Calculated properties

formula, symmetry, functional, remark, magnetic moment [μB per atom]
Ru3NbN4, Pm-3m, GAM, doubtful, 0.31